{"compound": "orthorhombic GeLi4O2S2", "space_group": "Cmcm, No. 63", "method": "DFT-PBE", "relative permittivity ε_r (electronic contribution, averaged over directions)": 3.794, "n_∞ (orientational average)": 1.948}
{"compound": "monoclinic Fe2Mn2Ni7Pt5", "space_group": "P2, No. 3", "method": "PET-OMat-S (machine-learned potential)", "K_0 [GPa]": 165}
{"compound": "trigonal CuP2YZn", "space_group": "P3m1, No. 156", "system": "Sr_Y center, site fraction 1/6", "method": "DFT-PBEsol", "a [Å]": 3.929, "length of lattice vector c [Å]": 6.524, "average nearest-neighbor distance at the 12-coordinate dopant site [Å]": 3.099, "volume change per atom [%]": 1.516}
{"compound": "tetragonal B2V3(100) surface", "space_group": "P4/mbm, No. 127", "system": "film 5.7 angstroms in thickness", "method": "DFT-PBEsol", "WF [eV]": 4.15}
{"compound": "rock-salt CTi", "space_group": "Fm-3m, No. 225", "method": "DFT-PBEsol", "density of states within about 0.2 eV of the Fermi energy [states/eV per atom]": 0.150, "average Fermi velocity [10⁵ m/s]": 5.640}
{"compound": "cubic ordered BaZr0.5Ti0.5O3", "space_group": "Fm-3m, No. 225", "system": "v_O^{0} center, 30-atom host supercell, chemical potentials taken from the elemental phases", "method": "DFT-PBEsol", "E_form [eV]": 6.09}
{"compound": "SZn", "system": "film, in (10-10) orientation,, ~10 Å thick, outermost S replaced by Se", "method": "DFT-PBEsol", "theoretical band-gap energy [eV]": 1.80}
{"compound": "TaAsP", "space_group": "C2/m", "system": "(100) surface, 11.9 Å film", "method": "PET-OMat-S (machine-learned potential)", "specific surface energy [J m-2]": 1.29}
{"compound": "rhombohedral ordered Hf0.5Zr0.5NI", "space_group": "R3m, No. 160", "system": "two-dimensional structure, 3L", "method": "HSEsol", "theoretical band-gap energy [eV]": 1.43}
{"compound": "monoclinic CuGaSSe(010) surface", "space_group": "Cc, No. 9", "system": "film 11.5 angstroms in thickness", "method": "DFT-PBEsol", "conduction band minimum below the vacuum level [eV]": 4.11}
{"compound": "rock-salt CsI(110) surface", "system": "film 13.5 angstroms in thickness", "experiment": "bulk CsI (CsCl type, Pm-3m): band gap = 6.1 eV (mostly low-temperature values)", "method": "DFT-PBE", "theoretical band-gap energy [eV]": 3.55}
{"compound": "monoclinic Ge2Sc2SeTe4", "space_group": "Cm, No. 8", "system": "Sn_Sc center (next to 2 Se and 4 Te), site fraction 1/8", "method": "DFT-r2SCAN", "a [Å]": 13.41, "lattice constant b [Å]": 5.808, "length of lattice vector c [Å]": 9.474, "average nearest-neighbor distance at the 6-coordinate dopant site [Å]": 3.093, "volume change per atom [%]": 2.007}